Σ13 (31-40) twin boundary in WC-type WC by r²SCAN (remark: not checked against measurements) => W_sep referenced to bulk-cut surfaces after relaxation 4.86 J m-2, work of separation of the perfect crystal along the grain boundary planes 8.17 J m-2